Calculated properties

compound & system & functional & remark & result \\
\hline
Fd-3m germanium host with selenium impurities at 3.12% occupancy of the Ge site (1.4×10²¹ cm⁻³) & periodic neutral impurities, r2SCAN lattice of the undoped host, spin-orbit coupling neglected, conduction band minimum taken at the L point & HSE06 on r2SCAN geometries & not checked against measurements; its carriers are neither clearly free nor bound & shift of the valence band edge on doping (aligned at the host's cores) -0.192 eV; spectral weight kept by the valence band edge 93 %; share of the valence band edge on Se 3.3 % \\
Sc-doped AlN (P63mc, 2.78% of Al sites substituted, 1.3×10²¹ cm⁻³) & neutral dopants in a periodic supercell, undoped r2SCAN lattice parameters, without SOC & LAK on r2SCAN geometries & not checked against measurements & shift of the valence band edge on doping (aligned at the host's cores) -0.047 eV; spectral weight kept by the valence band edge 99 %; share of the valence band edge on Sc 1.2 %; shift of the conduction band edge on doping (aligned at the host's cores) 0.003 eV; spectral weight kept by the conduction band edge 98 %; share of the conduction band edge on Sc 0.7 % \\
niobium-doped c-SrTiO$_3$ (Pm-3m) (Nb on 6.25% of Ti sites, 1.0×10²¹ Nb atoms per cm³) & neutral dopants in a periodic supercell, undoped r2SCAN lattice parameters, without SOC & TASK on r2SCAN geometries & not checked against measurements; forms that distort the whole host were lower & shift of the valence band edge on doping (aligned at the host's cores) -0.076 eV; spectral weight kept by the valence band edge 99 %; share of the valence band edge on Nb 0.0 %; shift of the conduction band edge on doping (aligned at the host's cores) 0.031 eV; spectral weight kept by the conduction band edge 97 %; share of the conduction band edge on Nb 6.5 % \\
α-Ga$_2$O$_3$ (R-3c) with 1.56 at.% of the Ga sublattice occupied by Si (6.5×10^20 cm^-3) & neutral dopants in a periodic supercell, undoped r2SCAN lattice parameters, without SOC & TASK on r2SCAN geometries & not checked against measurements & shift of the valence band edge on doping (aligned at the host's cores) -0.008 eV; spectral weight kept by the valence band edge 97 %; share of the valence band edge on Si 0.0 %; shift of the conduction band edge on doping (aligned at the host's cores) -0.046 eV; spectral weight kept by the conduction band edge 100 %; share of the conduction band edge on Si 0.5 % \\
HfS$_2$ (P-3m1) with 5.56% of the S sites occupied by Cl (1.7×10²¹ cm⁻³) & non-SOC calculation, bulk layered phase, ordered array of charge-neutral dopants, undoped lattice constants from r2SCAN+rVV10 & HSE06 on r2SCAN+rVV10 geometries & not checked against measurements & shift of the valence band edge on doping (aligned at the host's cores) -0.154 eV; spectral weight kept by the valence band edge 90 %; share of the valence band edge on Cl 1.4 %; shift of the conduction band edge on doping (aligned at the host's cores) -0.065 eV; spectral weight kept by the conduction band edge 97 %; share of the conduction band edge on Cl 0.4 % \\
GaAlAs$_2$ in the P-4m2 structure with 3.12% substitution of As by Si (6.8×10²⁰ cm⁻³) & ordered alloy, periodically repeated neutral dopants, lattice constants fixed at the undoped r2SCAN values, no SOC & LAK on r2SCAN geometries & not checked against measurements & shift of the valence band edge on doping (aligned at the host's cores) 0.125 eV; spectral weight kept by the valence band edge 94 %; share of the valence band edge on Si 5.4 %; shift of the conduction band edge on doping (aligned at the host's cores) 0.056 eV; spectral weight kept by the conduction band edge 97 %; share of the conduction band edge on Si 0.4 % \\
BAs (F-43m) with Se replacing 1.56% of the As atoms (5.7×10²⁰ cm⁻³) & neutral dopants in a periodic supercell, undoped r2SCAN lattice parameters, without SOC & r2SCAN & not checked against measurements & shift of the valence band edge on doping (aligned at the host's cores) -0.036 eV; spectral weight kept by the valence band edge 99 %; share of the valence band edge on Se 0.6 %; shift of the conduction band edge on doping (aligned at the host's cores) -0.061 eV; spectral weight kept by the conduction band edge 97 %; share of the conduction band edge on Se 3.0 % \\
2H-MoSe2 (P63/mmc) with I on 6.25% of the Se sites (2.0×10²¹ cm⁻³) & bulk layered crystal, periodic array of neutral dopants, at the undoped r2SCAN+rVV10 lattice, no spin-orbit coupling & r2SCAN on r2SCAN+rVV10 geometries & not checked against measurements & shift of the valence band edge on doping (aligned at the host's cores) -0.023 eV; spectral weight kept by the valence band edge 95 %; share of the valence band edge on I 0.3 %; shift of the conduction band edge on doping (aligned at the host's cores) -0.202 eV; spectral weight kept by the conduction band edge 84 %; share of the conduction band edge on I 4.9 % \\
diamond (Fd-3m) with Sb on 1.56% of the C sites (2.8×10²¹ cm⁻³) & periodic array of neutral dopants, at the undoped r2SCAN lattice, no spin-orbit coupling & LAK on r2SCAN geometries & not checked against measurements & shift of the valence band edge on doping (aligned at the host's cores) 0.169 eV; spectral weight kept by the valence band edge 88 %; share of the valence band edge on Sb 8.0 %; shift of the conduction band edge on doping (aligned at the host's cores) -0.197 eV; spectral weight kept by the conduction band edge 94 %; share of the conduction band edge on Sb 10 % \\
germanium-doped c-BN (F-43m) (Ge on 3.12% of B sites, 2.7×10²¹ Ge atoms per cm³) & neutral dopants in a periodic supercell, undoped r2SCAN lattice parameters, without SOC & LAK on r2SCAN geometries & not checked against measurements & shift of the valence band edge on doping (aligned at the host's cores) -0.071 eV; spectral weight kept by the valence band edge 98 %; share of the valence band edge on Ge 0.9 %; shift of the conduction band edge on doping (aligned at the host's cores) -0.266 eV; spectral weight kept by the conduction band edge 98 %; share of the conduction band edge on Ge 9.7 % \\
InGaZnO4 (R3m) with Hf on 4% of the Zn sites (4.9×10²⁰ cm⁻³) & crystal with Ga and Zn in separate layers, periodic array of neutral dopants, at the undoped r2SCAN lattice, no spin-orbit coupling & LAK on r2SCAN geometries & not checked against measurements & shift of the valence band edge on doping (aligned at the host's cores) -0.025 eV; spectral weight kept by the valence band edge 84 %; share of the valence band edge on Hf 0.1 %; shift of the conduction band edge on doping (aligned at the host's cores) -0.024 eV; spectral weight kept by the conduction band edge 99 %; share of the conduction band edge on Hf 0.4 % \\
crystalline InP (F-43m) containing 6.25 Sc_In impurities per hundred In sites (1.2×10²¹ cm⁻³) & ordered neutral dopants, r2SCAN+rVV10 lattice parameters of the pristine host, spin-orbit coupling neglected & r2SCAN & not checked against measurements & shift of the valence band edge on doping (aligned at the host's cores) -0.139 eV; spectral weight kept by the valence band edge 90 %; share of the valence band edge on Sc 5.1 %; shift of the conduction band edge on doping (aligned at the host's cores) 0.152 eV; spectral weight kept by the conduction band edge 94 %; share of the conduction band edge on Sc 0.6 % \\
BP (F-43m) with O on 6.25% of the P sites (2.7×10²¹ cm⁻³) & periodic array of neutral dopants, at the undoped r2SCAN lattice, site symmetry 3m, no spin-orbit coupling & HSE06 on r2SCAN geometries & not checked against measurements & shift of the valence band edge on doping (aligned at the host's cores) -0.239 eV; spectral weight kept by the valence band edge 74 %; share of the valence band edge on O 3.1 %; spin splitting of the valence band edge (minority minus majority) 0.087 eV; shift of the conduction band edge on doping (aligned at the host's cores) 0.058 eV; spectral weight kept by the conduction band edge 58 % \\
InAlP$_2$ in the P-4m2 structure with 3.12% substitution of In by Cd (3.4×10²⁰ cm⁻³) & ordered alloy, periodically repeated neutral dopants, lattice constants fixed at the undoped r2SCAN values, no SOC & r2SCAN & not checked against measurements & shift of the valence band edge on doping (aligned at the host's cores) 0.070 eV; spectral weight kept by the valence band edge 88 %; share of the valence band edge on Cd 3.3 %; shift of the conduction band edge on doping (aligned at the host's cores) 0.029 eV; spectral weight kept by the conduction band edge 99 %; share of the conduction band edge on Cd 0.6 % \\
rutile-phase GeO$_2$ (space group P42/mnm) with 4.17% of the Ge atoms replaced by Hf (1.5×10²¹ cm⁻³) & neutral dopants in a periodic supercell, undoped r2SCAN lattice parameters, without SOC & r2SCAN & not checked against measurements & shift of the valence band edge on doping (aligned at the host's cores) -0.011 eV; spectral weight kept by the valence band edge 99 %; share of the valence band edge on Hf 0.1 %; shift of the conduction band edge on doping (aligned at the host's cores) 0.210 eV; spectral weight kept by the conduction band edge 94 %; share of the conduction band edge on Hf 0.6 % \\
titanium-doped P6₃mc ZnO with 1.39% substitution on the zinc sublattice (5.9×10²⁰ dopant atoms/cm³) & neutral dopants in a periodic supercell, undoped r2SCAN lattice parameters, without SOC & LAK on r2SCAN geometries & not checked against measurements & shift of the valence band edge on doping (aligned at the host's cores) -0.012 eV; spectral weight kept by the valence band edge 92 %; share of the valence band edge on Ti 0.1 %; shift of the conduction band edge on doping (aligned at the host's cores) -0.014 eV; spectral weight kept by the conduction band edge 99 %; share of the conduction band edge on Ti 0.5 % \\
Zn2SnO4 (P4122) with Mo on 12.5% of the Sn sites (1.5×10²¹ cm⁻³) & periodic array of neutral dopants, at the undoped r2SCAN lattice, no spin-orbit coupling & LAK on r2SCAN geometries & not checked against measurements & shift of the valence band edge on doping (aligned at the host's cores) -0.012 eV; spectral weight kept by the valence band edge 97 %; share of the valence band edge on Mo 0.3 %; spin splitting of the valence band edge (minority minus majority) 0.016 eV; shift of the conduction band edge on doping (aligned at the host's cores) 0.150 eV; spectral weight kept by the conduction band edge 94 % \\
silicon-doped c-BN (F-43m) (Si on 3.12% of N sites, 2.7×10²¹ Si atoms per cm³) & ordered doping, neutral 3m-symmetry centers, lattice parameters constrained to undoped r2SCAN values, excluding spin-orbit coupling & HSE06 on r2SCAN geometries & not checked against measurements; another form is close in energy, and other methods may prefer it & shift of the valence band edge on doping (aligned at the host's cores) -0.426 eV; spectral weight kept by the valence band edge 69 %; share of the valence band edge on Si 2.7 %; spin splitting of the valence band edge (minority minus majority) 0.072 eV; shift of the conduction band edge on doping (aligned at the host's cores) -0.008 eV; spectral weight kept by the conduction band edge 96 % \\
α-Ga$_2$O$_3$ (R-3c) with 1.56 at.% of the Ga sublattice occupied by Sb (6.5×10^20 cm^-3) & neutral dopants in a periodic supercell, undoped r2SCAN lattice parameters, without SOC & TASK on r2SCAN geometries & not checked against measurements & shift of the valence band edge on doping (aligned at the host's cores) -0.007 eV; spectral weight kept by the valence band edge 98 %; share of the valence band edge on Sb 0.2 %; shift of the conduction band edge on doping (aligned at the host's cores) 0.173 eV; spectral weight kept by the conduction band edge 87 %; share of the conduction band edge on Sb 2.4 % \\
InP (F-43m) with B on 3.12% of the In sites (6.1×10²⁰ cm⁻³) & periodic array of neutral dopants, at the undoped r2SCAN+rVV10 lattice, no spin-orbit coupling & r2SCAN & not checked against measurements & shift of the valence band edge on doping (aligned at the host's cores) -0.002 eV; spectral weight kept by the valence band edge 95 %; share of the valence band edge on B 0.3 %; shift of the conduction band edge on doping (aligned at the host's cores) -0.162 eV; spectral weight kept by the conduction band edge 87 %; share of the conduction band edge on B 2.7 % \\
Si:O (Fd-3m, [O] = 7.7×10²⁰ cm⁻³, 1.56% of Si sites) & neutral dopants in a periodic supercell, undoped r2SCAN lattice parameters, C$_{2v}$ site symmetry, without SOC & TASK on r2SCAN geometries & not checked against measurements & shift of the valence band edge on doping (aligned at the host's cores) -0.096 eV; spectral weight kept by the valence band edge 81 %; share of the valence band edge on O 1.2 %; shift of the conduction band edge on doping (aligned at the host's cores) 0.018 eV; spectral weight kept by the conduction band edge 81 %; share of the conduction band edge on O 1.1 % \\
β-phase Ga$_2$O$_3$ (C2/m) doped on Ga sites to La/(La + Ga) = 1.67 at.% (6.3×10²⁰ La atoms/cm³) & neutral dopants periodically arranged on sites with 6-fold oxygen coordination, undoped lattice constants from r2SCAN, SOC omitted & LAK on r2SCAN geometries & not checked against measurements & shift of the valence band edge on doping (aligned at the host's cores) 0.001 eV; spectral weight kept by the valence band edge 94 %; share of the valence band edge on La 0.3 %; shift of the conduction band edge on doping (aligned at the host's cores) 0.074 eV; spectral weight kept by the conduction band edge 96 %; share of the conduction band edge on La 0.2 % \\
InN (P63mc) with Ge on 6.25% of the In sites (2.0×10²¹ cm⁻³) & periodic array of neutral dopants, at the undoped r2SCAN lattice, no spin-orbit coupling & TASK on r2SCAN geometries & not checked against measurements & shift of the valence band edge on doping (aligned at the host's cores) -0.044 eV; spectral weight kept by the valence band edge 84 %; share of the valence band edge on Ge 0.2 %; shift of the conduction band edge on doping (aligned at the host's cores) -0.268 eV; spectral weight kept by the conduction band edge 94 %; share of the conduction band edge on Ge 5.1 % \\
α-Ga$_2$O$_3$ (R-3c) with 1.56 at.% of the Ga sublattice occupied by Zr (6.5×10^20 cm^-3) & neutral dopants in a periodic supercell, undoped r2SCAN lattice parameters, without SOC & LAK on r2SCAN geometries & not checked against measurements & shift of the valence band edge on doping (aligned at the host's cores) -0.029 eV; spectral weight kept by the valence band edge 97 %; share of the valence band edge on Zr 0.0 %; shift of the conduction band edge on doping (aligned at the host's cores) 0.031 eV; spectral weight kept by the conduction band edge 98 %; share of the conduction band edge on Zr 0.2 % \\
crystalline ZnSe (F-43m) containing 6.25 Ga_Zn impurities per hundred Zn sites (1.4×10²¹ cm⁻³) & neutral dopants in a periodic supercell, undoped r2SCAN lattice parameters, without SOC & LAK on r2SCAN geometries & not checked against measurements; its carriers are neither clearly free nor bound & shift of the valence band edge on doping (aligned at the host's cores) -0.028 eV; spectral weight kept by the valence band edge 99 %; share of the valence band edge on Ga 0.5 %; spin splitting of the valence band edge (minority minus majority) 0.024 eV \\
germanium-doped P6₃mc InN with 1.39% substitution on the indium sublattice (4.5×10²⁰ dopant atoms/cm³) & neutral dopants in a periodic supercell, undoped r2SCAN lattice parameters, without SOC & r2SCAN & not checked against measurements & shift of the valence band edge on doping (aligned at the host's cores) -0.022 eV; spectral weight kept by the valence band edge 98 %; share of the valence band edge on Ge 0.1 % \\